DFT results

[rev-vdW-DF2] orthorhombic ScBiO2Se (Cmcm, #63) (remark: doubtful: the cell and its end members may not have kept one structure): energy of mixing from Bi2O2Se and Sc2O2Se in the I4/mmm structure = 41.77 meV/atom